Computed values

r2SCAN on r2SCAN+rVV10 geometries run on SiO2(101) (α-cristobalite, single SiOH: 4.9 nm⁻²), C atom (in C3H7ClSi; bonded to 2 H and 2 C) of the adsorbed product of the step O-Si(nPr)Cl2* + H → O-Si(nPr)Cl* + HCl (earlier: Si(nPr)Cl3 binds at O-H and loses Cl as HCl), adsorbed at an areal density of 0.61/nm² (remark: the product may have lower forms) finished: Q_Bader of C (ground state) = 0.07 e, QTAIM charge of C in the presence of the core hole, including the hole's charge = -1.05 e, adsorbate's uptake of Bader electrons in response to core ionisation (overstates the charge transfer) = 0.07